Calculated properties

Crystal  System  Theory  Remark  Result
α-cristobalite SiO2(101) with 4.9 single silanols per nm²  band of the N-C stretch of CH3 bonded to N (mixed with the C-C stretch of CH3 bonded to C; one mode per cell) at the reacting site before the step O-Hf(NEtMe)(OH)2* + H2O → O-Hf(OH)3* + HNEtMe (earlier: Hf(NEtMe)4 binds at O-H and loses NEtMe as HNEtMe, then H2O replaces the grafted group's NEtMe with OH, releasing HNEtMe (twice)), 1.6 nm² cell  r2SCAN+rVV10  such values missed their lab check in r2SCAN+rVV10  harmonic wavenumber 992 cm-1
(111)-oriented silicon with hydrogen surface termination outside the reaction site  band of the scissor of SiH2 bonded to two Si (one mode per cell) at the reacting site after the step Si2H6(g) → Si2H5* + H* (at two neighbouring top atoms (bare Si and bare Si)), simulation cell of 1.2 nm²  r2SCAN+rVV10  the product may have lower forms  harmonic wavenumber 911 cm-1; harmonic wavenumber with D in place of H 662 cm-1
amorphous Si3N4 with 4.3 NH2 and 4.3 NH per nm²  band of the Si-N stretch of NH2 bonded to Si (the lower in wavenumber of 2 such; one mode per cell) at the reacting site after the step N-H* + HfCl4 → N-HfCl3* + HCl, 1.2 nm² cell  rev-vdW-DF2  such values missed their lab check in r2SCAN+rVV10; one small patch, and a learned potential made the glass; the product may have lower forms  harmonic wavenumber 778 cm-1
pristine Ru(0001) slab  band of the C-H stretch of CH bonded to two C and two Ru (one mode per cell) at the reacting site before the step C5H5* → C5H4* + H* (earlier: Cp is adsorbed alone), simulation cell of 1.0 nm²  GGA-PBEsol  such values missed their lab check in r2SCAN+rVV10  harmonic wavenumber 3017 cm-1